Computed values

At the LC-ωPBE-D3(BJ)/SMD//B3LYP-D4 level, the wet-etch step in which HF cleaves the Si-O bond of Si(CF<sub>3</sub>)(OH)<sub>2</sub>-OSiH<sub>3</sub>, a cluster representing a low-κ film or a silane monolayer, in aqueous solution (plus 3 explicit H2O, etchant conc. 1 M, proceeding associatively) (remark: this method missed its lab check) shows a free energy of activation ΔG<sub>act</sub> (25 °C, max. rise from reactants or any prior minimum) of 33.3 kJ/mol and a log10 of the per-bond transition state theory rate in s⁻¹ at 25 °C in 1 M etchant of 7.0. At the DD-r²SCAN level, a substitutional calcium impurity at the gallium site complexed with a substitutional titanium impurity at the gallium site in monoclinic gallia (ground-state structure at each charge state q) (remark: not checked against measurements) shows a lowest eigenvalue of the elastic dipole tensor in charge state 0 (positive for lattice expansion) of 14.0 eV, a P<sub>2</sub> (q = 0), elastic dipole tensor eigenvalue with P<sub>1</sub> ≤ P<sub>2</sub> ≤ P<sub>3</sub> (positive for expansion) of 16.1 eV and a largest principal value of the elastic dipole tensor in charge state 0 (positive for lattice expansion) of 19.5 eV. According to r2SCAN meta-GGA, substitutional As on the Ga site at the P-core 90° Shockley partial in gallium(III) phosphide (GaP) (F-43m) (Burgers vector 1/6⟨112⟩, line along ⟨110⟩, glide plane (111), core structure: glide set, with the double-period reconstruction, one defect per 15.4 Å of line) (remark: this method missed its lab check in Si; includes the potential of a charged line, which depends on the cell) has an E<sub>b</sub> to the dislocation (E<sub>b</sub> > 0 attractive), E<sub>F</sub> − E<sub>VBM</sub> = 0.45 eV of 0.89 eV and an E<sub>b</sub> to the dislocation (E<sub>b</sub> > 0 attractive), E<sub>F</sub> − E<sub>VBM</sub> = 1.15 eV of 2.20 eV. According to HSE06 ΔSCF on r²SCAN+rVV10 geometries, an O atom (bonded to C, and to In of the surface) of intact adsorbed HCOOH on pristine InP(110) (areal coverage of 0.68 per square nanometer) (remark: not checked against measurements; less sure, as electrons probably drifted into a level that the hole pulls down) has an O 1s XPS chemical shift referenced to the O atom bonded to C in the free HCOOH molecule of -1.20 eV. At the optB88-vdW on rev-vdW-DF2 geometries level, an ordered monolayer of the phosphonic acid C11H25O3P (R-PO(OH)2 → RPO3H* + H*, R = undecyl, H* on a surface anion) on rutile SnO<sub>2</sub>, clean (110) surface (3.11 molecules/nm², 2 per cell) (remark: this kind of calculation missed its lab check; sensitive to the slab's thickness; such changes were mostly too negative; a proton has passed between the heads, so the equation gives their average form) shows a work function change upon coating (vacuum level shift, no band bending) of -1.33 eV. According to HSE06 hybrid DFT, Te on S's site beside a vacancy of S in the same plane in free-standing monolayer 2H-MoS2 has a most stable charge state for E<sub>F</sub> at midgap of 0.00 e, a most positive stable charge state of 0.00 e and a lowest stable charge state of -1 e. According to ωB97M-V/SMD//B3LYP-D4, the third transition state in the aqueous cleavage of the Si-N bond of Si(NH2)F2-NHSiH3 (a cluster model of silicon nitride) by H3PO4 with H3O⁺ (3 further explicit waters, etchant at 1 mol/L, its parts already together, associative path; at this point: Si-O forms) has a Wiberg index of the scissile Si–N bond to the leaving group of 0.52, a q<sub>IAO</sub>(central Si) of 1.95 e, a leaving-nitrogen IAO charge of -0.94 e and a Wiberg bond index (WBI) for the incipient Si–O bond of 0.05. According to r²SCAN+rVV10 on rev-vdW-DF2 geometries, an ordered monolayer of the amine C12H27N (R-NH2 → RNH2*, R = dodecyl) on bare Re(0001) (remark: not checked against measurements; a small difference, which magnifies errors) has an energy change per molecule added on taking the packing density from 3.81 to 4.36 per nm² (negative if energy is released) of -1.2 eV and an energy change per molecule added on taking the packing density from 4.36 to 5.08 per nm² (negative if energy is released) of -1.0 eV. According to r²SCAN+rVV10//rev-vdW-DF2, CHCCHCC adsorbed on Al-terminated NiAl(100) (remark: the same calculation in rev-vdW-DF2 missed its lab check) has an E<sub>f</sub> (vs. CH<sub>4</sub>(g), H<sub>2</sub>(g)) of 6.77 eV. At the r²SCAN+rVV10 level, single Pb atom on freestanding 1T-HfS<sub>2</sub> monolayer with two S vacancies at nearest sites on opposite faces (transition state for permeation through the layer) shows a normal distance to the central plane of the 2D layer of 0.00 Å, a Pb Bader charge of -0.56 e, a minimum Pb–Hf distance of 2.67 Å and a deformation energy of the sheet of 1.95 eV. At the RPBE on r²SCAN geometries level, vacancy-mediated silicon diffusion in Ta<sub>2</sub>AlC (P6<sub>3</sub>/mmc) (Al-site substitutional–vacancy pair, vacancy also on the Al site) (remark: the same calculation in r2SCAN missed its lab check) shows an activation energy for diffusion with a frozen-in vacancy concentration of 0.52 eV. At the r²SCAN+rVV10 level, one triplet O2 molecule in glassy HfAl<sub>2</sub>O<sub>5</sub> (at one cell's bottleneck, in a ring of 3 Al, 2 Hf and 5 O atoms, centred 1.55 Å from the nearest atom of the undisturbed glass, closest contact O to Al 2.09 Å) (remark: a learned potential made the glass; bonds of the glass change; the search can miss sites where the gas takes an electron or reacts; for the intact gas, which may also react with the glass; the gas is partly an ion, which semilocal DFT favours; the barrier is only a lower bound for its path; a lower path may be missing) shows a site-to-site jump distance across the barrier of 1.5 Å, a largest net host-atom displacement for the hop across the barrier of 0.6 Å, a diffusion barrier of that individual hop from its less stable site, with coarser settings of 0.05 eV and an energy barrier for that single jump from its lower-energy side at coarser settings of 0.49 eV.